According to r²SCAN, Cu4Ti [Pnma, orthorhombic] has an elongation ratio of the Wulff shape of 1.03, a Wulff shape flatness of 1.02, an average surface energy γ_avg of the Wulff particle of 1.985 J/m², a formation energy ΔE_f for a 5 nm crystallite of 0.101 eV atom⁻¹ and a Wadell sphericity of the Wulff polyhedron of 0.95.

At the r2SCAN+rVV10 level, LiEu2Zn [P4/mmm] shows an elongation ratio of the Wulff shape of 1, a Wulff shape flatness of 1.3, a dominant facet family's share of the equilibrium crystal shape (ECS) area of 27 %, an average surface energy γ_avg of the Wulff particle of 0.709 J/m², a formation energy ΔE_f for a 5 nm crystallite of 0.028 eV atom⁻¹ and a Wadell sphericity of the Wulff polyhedron of 0.95.

At the r²SCAN level, NiTe2V [Pmna, orthorhombic] shows an elongation ratio of the Wulff shape of 1.19 and a dominant facet family's share of the equilibrium crystal shape (ECS) area of 86.8 %.

At the r²SCAN level, O5SiV2 [I4_1/amd, tetragonal] shows an elongation ratio of the Wulff shape of 1, a Wulff shape flatness of 1.15, an average surface energy γ_avg of the Wulff particle of 1.54 J/m² and a formation energy ΔE_f for a 5 nm crystallite of -2.644 eV atom⁻¹.

According to r²SCAN, ordered TiGe0.75Si0.25 [P2_1/m, monoclinic] has an elongation ratio of the Wulff shape of 1.15, a Wulff shape flatness of 1.04, a dominant facet family's share of the equilibrium crystal shape (ECS) area of 44 %, an average surface energy γ_avg of the Wulff particle of 1.40 J/m², a formation energy ΔE_f for a 5 nm crystallite of -0.482 eV atom⁻¹ and a Wadell sphericity of the Wulff polyhedron of 0.90.

At the r²SCAN level, Sc2Th [R-3m, rhombohedral] shows an elongation ratio of the Wulff shape of 1.05, a Wulff shape flatness of 1, a dominant facet family's share of the equilibrium crystal shape (ECS) area of 27 %, an average surface energy γ_avg of the Wulff particle of 1.19 J/m², a formation energy ΔE_f for a 5 nm crystallite of 0.285 eV atom⁻¹ and a Wadell sphericity of the Wulff polyhedron of 0.95.

At the r²SCAN level, CaMgS2 [R-3m] shows an elongation ratio of the Wulff shape of 1, a Wulff shape flatness of 1, a dominant facet family's share of the equilibrium crystal shape (ECS) area of 100 %, an average surface energy γ_avg of the Wulff particle of 0.48 J/m² and a Wadell sphericity of the Wulff polyhedron of 0.81.

According to r²SCAN, Ba3Cu2O6 [I4/mmm, tetragonal] has an elongation ratio of the Wulff shape of 1, a Wulff shape flatness of 1.56, a dominant facet family's share of the equilibrium crystal shape (ECS) area of 40 %, an average surface energy γ_avg of the Wulff particle of 0.58 J/m², a formation energy ΔE_f for a 5 nm crystallite of -1.810 eV atom⁻¹ and a Wadell sphericity of the Wulff polyhedron of 0.89.

At the r²SCAN level, Al3NiZr2 [R-3m, rhombohedral] shows an elongation ratio of the Wulff shape of 1.09, a Wulff shape flatness of 1, an average surface energy γ_avg of the Wulff particle of 1.94 J/m², a formation energy ΔE_f for a 5 nm crystallite of -0.387 eV atom⁻¹ and a Wadell sphericity of the Wulff polyhedron of 0.97.

According to r²SCAN, L12 AlZr3 has an elongation ratio of the Wulff shape of 1, a Wulff shape flatness of 1, a dominant facet family's share of the equilibrium crystal shape (ECS) area of 30.4 %, an average surface energy γ_avg of the Wulff particle of 1.86 J/m², a formation energy ΔE_f for a 5 nm crystallite of -0.007 eV atom⁻¹ and a Wadell sphericity of the Wulff polyhedron of 0.97.

At the r²SCAN level, Nb3Rh7 [C2/m, monoclinic] shows an elongation ratio of the Wulff shape of 1.02, a Wulff shape flatness of 1.04, a dominant facet family's share of the equilibrium crystal shape (ECS) area of 24 %, an average surface energy γ_avg of the Wulff particle of 2.507 J/m², a formation energy ΔE_f for a 5 nm crystallite of -0.249 eV atom⁻¹ and a Wadell sphericity of the Wulff polyhedron of 0.95.

According to r²SCAN, Al3CoY3 [C2/m, monoclinic] has an elongation ratio of the Wulff shape of 1.01, a Wulff shape flatness of 1.27, a dominant facet family's share of the equilibrium crystal shape (ECS) area of 28 %, an average surface energy γ_avg of the Wulff particle of 1.161 J/m², a formation energy ΔE_f for a 5 nm crystallite of -0.193 eV atom⁻¹ and a Wadell sphericity of the Wulff polyhedron of 0.92.

At the r²SCAN level, Eu2H4Ir [I4/mmm, tetragonal] shows an elongation ratio of the Wulff shape of 1.04, a Wulff shape flatness of 1, an average surface energy γ_avg of the Wulff particle of 0.544 J/m², a formation energy ΔE_f for a 5 nm crystallite of -0.610 eV atom⁻¹ and a Wadell sphericity of the Wulff polyhedron of 0.85.

According to r²SCAN, Mn2NiPtSb2 [R3m] has an elongation ratio of the Wulff shape of 1.02, a Wulff shape flatness of 1, a dominant facet family's share of the equilibrium crystal shape (ECS) area of 17 %, an average surface energy γ_avg of the Wulff particle of 1.22 J/m², a formation energy ΔE_f for a 5 nm crystallite of -0.306 eV atom⁻¹ and a Wadell sphericity of the Wulff polyhedron of 0.96.

According to r2SCAN+rVV10, Pd3S8 [R-3, rhombohedral] has an elongation ratio of the Wulff shape of 1, a Wulff shape flatness of 1.016, an average surface energy γ_avg of the Wulff particle of 0.50 J/m² and a formation energy ΔE_f for a 5 nm crystallite of -0.167 eV atom⁻¹.

At the r2SCAN+rVV10 level, CoEr2Sn6 [Cmmm, orthorhombic] shows an elongation ratio of the Wulff shape of 1.09, a Wulff shape flatness of 1.01, a dominant facet family's share of the equilibrium crystal shape (ECS) area of 20 %, an average surface energy γ_avg of the Wulff particle of 1.14 J/m², a formation energy ΔE_f for a 5 nm crystallite of -0.226 eV atom⁻¹ and a Wadell sphericity of the Wulff polyhedron of 0.96.

According to r2SCAN+rVV10, BeK2Se2 [Ibam, orthorhombic] has an elongation ratio of the Wulff shape of 1.11, a Wulff shape flatness of 1.18, a dominant facet family's share of the equilibrium crystal shape (ECS) area of 26 %, an average surface energy γ_avg of the Wulff particle of 0.344 J/m², a formation energy ΔE_f for a 5 nm crystallite of -1.168 eV atom⁻¹ and a Wadell sphericity of the Wulff polyhedron of 0.91.

According to r²SCAN, Zr10Al6O [P-31m] has an elongation ratio of the Wulff shape of 1, a Wulff shape flatness of 1.07, a dominant facet family's share of the equilibrium crystal shape (ECS) area of 17 %, an average surface energy γ_avg of the Wulff particle of 1.751 J/m², a formation energy ΔE_f for a 5 nm crystallite of -0.471 eV atom⁻¹ and a Wadell sphericity of the Wulff polyhedron of 0.98.

According to r²SCAN, GeSe3Th4 [I4/mmm, tetragonal] has an elongation ratio of the Wulff shape of 1.1, a Wulff shape flatness of 1, a dominant facet family's share of the equilibrium crystal shape (ECS) area of 68 %, an average surface energy γ_avg of the Wulff particle of 0.76 J/m², a formation energy ΔE_f for a 5 nm crystallite of -1.378 eV atom⁻¹ and an area fraction of {001} facets in the Wulff shape of 31.1 %.

According to r2SCAN+D4, Bi2Se [P-3m1, trigonal] has an elongation ratio of the Wulff shape of 1, a Wulff shape flatness of 2.27, a dominant facet family's share of the equilibrium crystal shape (ECS) area of 54 %, an average surface energy γ_avg of the Wulff particle of 0.33 J/m², a formation energy ΔE_f for a 5 nm crystallite of -0.135 eV atom⁻¹ and a Wadell sphericity of the Wulff polyhedron of 0.78.

At the r²SCAN level, CHf2Sn MAX phase shows an elongation ratio of the Wulff shape of 1.17, a Wulff shape flatness of 1, a dominant facet family's share of the equilibrium crystal shape (ECS) area of 42 %, an average surface energy γ_avg of the Wulff particle of 1.816 J/m², a formation energy ΔE_f for a 5 nm crystallite of -0.582 eV atom⁻¹ and a Wadell sphericity of the Wulff polyhedron of 0.94.

At the r²SCAN level, TiGeO4 [Cmmm] shows an elongation ratio of the Wulff shape of 1.321, a Wulff shape flatness of 1.36, a dominant facet family's share of the equilibrium crystal shape (ECS) area of 26 %, an average surface energy γ_avg of the Wulff particle of 1.14 J/m², a formation energy ΔE_f for a 5 nm crystallite of -2.464 eV atom⁻¹ and a Wadell sphericity of the Wulff polyhedron of 0.91.

At the r²SCAN level, Sr2YO3 [Immm] (remark: with most of the surface rearranged) shows an elongation ratio of the Wulff shape of 1.02, a Wulff shape flatness of 1.06, a dominant facet family's share of the equilibrium crystal shape (ECS) area of 30 %, an average surface energy γ_avg of the Wulff particle of 0.437 J/m², a formation energy ΔE_f for a 5 nm crystallite of -2.907 eV atom⁻¹ and a Wadell sphericity of the Wulff polyhedron of 0.95.

At the r2SCAN+rVV10 level, Sc2SbI2 [R-3m] shows an elongation ratio of the Wulff shape of 1, a Wulff shape flatness of 4.07, a dominant facet family's share of the equilibrium crystal shape (ECS) area of 64 %, an average surface energy γ_avg of the Wulff particle of 0.26 J/m², a formation energy ΔE_f for a 5 nm crystallite of -1.203 eV atom⁻¹ and a Wadell sphericity of the Wulff polyhedron of 0.67.